AlMn₆V₅ (Immm), neutral vanadium-site vacancy (site 1 of 3), 24-site supercell, all Δμ = 0 relative to the elemental phases by PET-OMat-S (machine-learned potential) → defect formation energy 3.55 eV
KZnSb (P-6m2), neutral Zn vacancy, 24-atom cell, from the pure elements by PBEsol (remark: doubtful) → defect formation energy 1.19 eV
Al₂La₃O₉Ti (Cmmm), neutral O-site vacancy (site 2 of 4), 30-site supercell, all Δμ = 0 relative to the elemental phases by r2SCAN → defect formation energy 6.19 eV
Au₄Pd₃Y (C2/m), neutral antisite Y on the Pd sublattice (next to 8 Au and 4 Pd), 32-site supercell, all Δμ = 0 relative to the elemental phases by rMS-RPBEl (remark: doubtful: it includes the strain energy of another functional's geometry) → defect formation energy -2.61 eV
LaNaS₄Sr₂ (P2/m), neutral antisite La on the Sr sublattice (site 2 of 2), 32-site supercell, all Δμ = 0 relative to the elemental phases by N12 (remark: doubtful: it includes the strain energy of another functional's geometry) → defect formation energy -0.23 eV
CoFeRh₄ (Pmmm), neutral antisite Co on the Fe sublattice, 48-site supercell, all Δμ = 0 relative to the elemental phases by SevenNet-l3i5 (machine-learned potential) → defect formation energy -0.08 eV
Cu₈Ti₇W (Amm2), neutral Ti-site vacancy (site 2 of 5), 32-site supercell, all Δμ = 0 relative to the elemental phases by LDA (remark: doubtful: it includes the strain energy of another functional's geometry) → defect formation energy 3.67 eV
ZrNbNiP (P21/m), neutral Zr vacancy, 32-atom cell, from the pure elements by r2SCAN → defect formation energy 4.17 eV